{"compound": "cadmium oxide", "space_group": "R3m", "method": "r2SCAN", "E − EZB [meV/atom]": -8.64}
{"compound": "TaW3Mo4", "space_group": "Pmmm", "system": "ε_biax = -0.75% in the (100) plane", "method": "AM05", "density of states N(E) averaged over approximately EF ± 0.2 eV [states/eV per atom]": 0.516}
{"compound": "TiW2C2", "space_group": "Immm", "method": "AM05", "density of states N(E) averaged over approximately EF ± 0.2 eV [states/eV per atom]": 0.419}
{"compound": "LaPrPt10", "space_group": "Immm", "method": "HSE06", "magnetic moment [μB/atom]": 0.2}
{"compound": "Zn2MgO3", "space_group": "P-3m1", "method": "PBEsol", "formation energy per atom [eV atom⁻¹]": -1.8}
{"compound": "BaLaAgS3", "space_group": "Cmcm", "method": "r²SCAN+SOC", "hole effective mass mh* harmonically averaged over directions [m₀]": 0.664}
{"compound": "WMo", "space_group": "Cmmm", "method": "PBEsol", "bulk resistivity at room temperature [micro-ohm cm]": 5}
{"compound": "BaMgZn", "space_group": "P4/nmm", "system": "lattice parameters set to BaMgAu values", "method": "HSE06", "computed band gap [eV]": 0.0}
{"compound": "Ba5Mg", "space_group": "P-62m", "method": "LDA", "remark": "doubtful: it includes the strain energy of another functional's geometry", "formation energy per atom [eV atom⁻¹]": 0.0}
{"compound": "SrNiF6", "space_group": "R-3m", "system": "under 4 GPa pressure", "method": "HSE06", "relative change in volume ΔV/V0 [%]": -5.779}
{"compound": "In3AlN3P", "space_group": "P3m1", "method": "HSE06", "lowest Γ-point phonon frequency excluding acoustic modes (imaginary reported as negative) [cm⁻¹]": 60.35}
{"compound": "Cd6SSe2Te3", "space_group": "Pm", "method": "HSE06", "computed minimum direct band gap [eV]": 1.287}
{"compound": "Na4H4TeSSe2", "space_group": "Cm", "method": "PBEsol", "computed minimum direct band gap [eV]": 2.541}
{"compound": "HfNb2CN2", "space_group": "I4mm", "method": "HSE06", "density of states N(E) averaged over approximately EF ± 0.2 eV [states/eV per atom]": 0.241}
{"compound": "AuCuIn2Se4", "space_group": "I-4", "method": "PBEsol", "formation energy per atom [eV atom⁻¹]": -0.3}
{"compound": "TaWSi2C4", "space_group": "P3m1", "method": "HSE06", "formation energy per atom [eV atom⁻¹]": 0.1}